Simulation summary

clean Cu(111), Cl atom (bonded to 3 Cu of the surface) of reacted SiMe2Cl2 (split into C2H6ClSi (on Cu) and Cl (on Cu)), surface coverage 1.14 nm⁻² by r2SCAN ΔSCF on r2SCAN+rVV10 geometries (remark: not checked against measurements; other products may be lower) => core-level Cl 2p3/2 binding-energy shift (relative to Cl bonded to Si in gaseous SiMe2Cl2, after adding the adsorbate-free surface's work function) -2.61 eV, initial-state part of the Cl 2p3/2 shift (relative to Cl bonded to Si in gaseous SiMe2Cl2, after adding the adsorbate-free surface's work function) 0.65 eV, final-state (screening) part of the Cl 2p3/2 shift (relative to Cl bonded to Si in gaseous SiMe2Cl2, after adding the adsorbate-free surface's work function) -3.26 eV
Ir(111) with one fcc-bound O atom per four top-layer Ir atoms (2×2 periodicity), Cl atom (bonded to Zr, and to Ir of the surface; one of 2 alike) of intact adsorbed ZrCl4, surface coverage 0.98 nm⁻² by RPBE ΔSCF on r2SCAN+rVV10 geometries (remark: not checked against measurements) => core-level Cl 2p3/2 binding-energy shift (relative to Cl bonded to Zr in gaseous ZrCl4, after adding the adsorbate-free surface's work function) -2.13 eV